Calculated properties

PdNbHf, (100) surface slab, slab thickness of about 8 Å, indexed in the ordered cell, Pd atoms nearest the surface replaced with Pt
functional: vdW-DF3-opt1
density of states within about 0.2 eV of the Fermi level: 0.817 states/eV per atom

Bi3Mn2 in R-3c
functional: HSE
density of states within about 0.2 eV of the Fermi level: 0.464 states/eV per atom
spin polarisation near the Fermi level: -16.42 %
largest spin moment on one atom: 4.232 μB